Simulation summary

We ran DFT (r2SCAN) on Al4NaZn2(131) (Cmmm, #65) and found that its work function φ is 3.77 eV.
When Nb5RhTa6(123) (Immm, #71) is calculated with DFT (PBEsol), the work function φ is 4.63 eV.
We ran TASK on OSrTeZn (P6_3mc, #186) and found that its computed band gap is 3.59 eV.
When I2Lu2Si (R-3m, #166) is calculated with r2SCAN, without spin-orbit coupling, over all directions, the average electron effective mass is 0.33 m_e.
When In4Se3 (Pnnm, #58) is calculated with derived from AMSET without the carriers' screening of phonons (r2SCAN's bands fitted to HSE06's, with spin-orbit coupling), and from the phonons' Boltzmann equation (r2SCAN+rVV10), the peak n-type ZT at 600 K with the lattice thermal conductivity scaled from 300 K is 0.59.
When the (11-22) surface of DyTiSbO6 (P312) is calculated with DFT (r2SCAN), the E_surf is 1.16 J/m^2.
We ran Boltzmann equation in r2SCAN+U on double perovskite CuO6Sr2Te and found that its relative contribution of phonon coherences to the lattice thermal conductivity at 300 K (BTE, r2SCAN+U) is 13.00 % and its mean fractional phonon linewidth ⟨Γ/ω⟩ at T = 300 K from r²SCAN+U is 4.0 %.
We ran r2SCANh on B2MgO6Sn (R-3, #148) and found that its static ε_r is 7.9.
When PtTe2 (P-3m1) is calculated with r2SCAN+rVV10, the Drude plasma frequency for E ∥ a is 4.14 eV, the ħω_p,b is 4.14 eV, the plasma frequency along the c axis is 3.94 eV and the maximum plasma frequency over all directions is 4.14 eV.
When Ag2Na5Tl5 (R-3m, #166) is calculated with DFT (r2SCAN), the bulk modulus K is 27 GPa.
We ran Boltzmann equation in r2SCAN+U on crednerite (CuMnO2) and found that its relative contribution of phonon coherences to the lattice thermal conductivity at 300 K (BTE, r2SCAN+U) is 0.56 % and its mean relative phonon linewidth at 300 K (BTE, r2SCAN+U) is 1.92 %.
When Li5Ni2O12P3 (P-1, #2) is calculated with r2SCAN+U, the computed band gap is 4.36 eV.
When ordered Mg0.75Zn0.25Te (I-42m, #121) (temperature: 600, bands: hse06, carriers: electrons, doping: 19) is calculated with AMSET without the carriers' screening of phonons (r2SCAN's bands fitted to HSE06's, with spin-orbit coupling), the electron mobility at 600 K (AMSET) is 104 cm²/(V s), the AMSET-calculated n-type mobility at 600 K along the axis with the second-highest mobility is 102 cm²/(V s), the fraction of electron scattering due to polar phonons in the pure crystal at 600 K is 97 %, the 1/τ_POP (electrons, pure crystal, 600 K) is 82.6 per ps, the μ_e (n = 10¹⁹ cm⁻³, 600 K, AMSET) is 72 cm²/(V s) and the electron conductivity σ_n at 600 K (10¹⁹ electrons/cm³, AMSET) is 116 S/cm.
We ran DFT (r2SCAN) on B2HfMo2 (P4/mbm, #127) and found that its G is 174 GPa and its Young's modulus is 425 GPa.
We ran phonons alone in r2SCAN, at 300 K on La5Pd2Al3 (Cmcm) and found that its electron λ_mfp (300 K, r2SCAN) is 1.7 nm.
When ErInO3(10-10) (P6_3cm, #185) is calculated with DFT (r2SCAN), the E_surf is 1.26 J/m^2.